Calculated properties

## FeGeMn<sub>2</sub> [Ama2], (100)-oriented surface, 8.3 Å film
rVV10 results
average DOS within approximately ±0.2 eV of the Fermi level: 1.028 states/eV per atom
spin polarization near E<sub>F</sub>: -3.98 %
maximum atom-resolved spin moment: 2.531 μ_B

## pyrophanite (MnTiO3) [R-3], V substituting for Ti, 1 in 8
PBEsol results
substitution energy E<sub>sub</sub>: 2.33 eV

## Al<sub>4</sub>C<sub>5</sub>Hf<sub>2</sub> [R-3m]
PBEsol results
average DOS within approximately ±0.4 eV of the Fermi level: 0.148 states/eV per atom

## TaWS4 [P-6m2], I substituting for S (next to 3 Ta), 1 in 16
PET-OMat-S (machine-learned potential) results
remark: doubtful: it includes the strain energy of another functional's geometry
substitution energy E<sub>sub</sub>: 0.71 eV